Computed values

Compound  Space group  Case  Method  Remark  M_tot per cell [Bohr magnetons]  Maximum local spin moment [Bohr magnetons]
SrLi4As2  No. 166  silicon at the arsenic position, 1 in 14  hybrid DFT (HSE06)  doubtful  0.000  0.000
CrCuSr2O3S  No. 129  nickel at the copper position, 25% Ni  EV93  doubtful: the moment doesn't fit the electron count, so bands are partly filled on this k-mesh  11.88  2.716
VInCsCl6  No. 149  neutral vacancy on the chlorine sublattice, 27-atom cell  WC  not the ground state  8  2.385
SnAg2MgSe4  No. 121  arsenic at the selenium position, 5% As  DFT (r2SCAN)  -  1  0.313